Simulation summary

With GGA-PBEsol, we obtain for the (141) surface of V4NiB4 (Immm) (no spin) a work function of 4.39 eV. Calculations on GaCu2Ca(211) (Pnma) with r²SCAN yield a work function of 3.70 eV. With r²SCAN, we obtain for Ru3Sc2Si(0001) (P6_3/mmc) a work function of 3.25 eV. Calculations on NbScB4(10-13) (P6/mmm) with r²SCAN yield a work function of 3.93 eV. With r²SCAN+rVV10, we obtain for Bi2Mg2La(01-12) (P-3m1) a work function of 3.63 eV. Calculations on Zn2Cu3Fe3(103) (P4/mmm) with r²SCAN yield a work function of 4.43 eV. Calculations on the (112) surface of ZrMoN2 (Pnma) with r²SCAN yield a work function of 4.06 eV. With r²SCAN, we obtain for the (111) surface of RhGa6 (Ccce) a work function of 4.29 eV.